Crystal; Space group; Case; Functional; Volume per atom [Å³/atom]
MoPbO2; C2/m; -; r2SCAN+rVV10; 15.7
AgMoRu2; P4/mmm; -; MACE-MPA-0 (machine-learned potential); 15.4
Hg2STe; Pmn21; at 1.5 GPa; r2SCAN meta-GGA; 29.5
Al3Ga2Mg3Zn; P-62m; -; vdW-DF3-opt1; 17.9
AgAl6Ca; P4/mmm; -; PET-OMat-S (machine-learned potential); 20.2
CuHfIrSc; F-43m; -; HSE06 hybrid DFT; 17.1
Lu3Sb2Te2Y; Cm; -; DFT (PBEsol); 27.2
AtH2Na3; I4/mmm; -2% isotropic strain within the (001) plane; r2SCAN+rVV10; 20.0